Computed values

formula & symmetry & functional & energy offset between the first and second valence bands [eV] \\
\hline
Ca3Ga2As4 & C2/c & DFT-r2SCAN & 0.49 \\